Computed values

hexagonal calcium tantalum nitride (CaTaN₂) in P6₃/mmc, No. 194 / r2SCAN+rVV10, from the optical spectrum / free-carrier plasma energy: 3.01 eV
Cs2Sn2BrCl5 in Pmc21 / r2SCAN+rVV10 / density ρ: 3.67 g cm⁻³ / energy above the convex hull of competing phases: 16 meV atom⁻¹ / cohesive energy per atom: 3.30 eV per atom
hexagonal cesium iridium bromide (Cs₃Ir₂Br₉) in P6₃/mmc, No. 194 / r2SCAN / net spin moment: 0.00 Bohr magnetons per atom
monoclinic intermetallic W₃Pt in P2₁/m, No. 11 / r2SCAN / cell volume per atom: 15.6 Å3/atom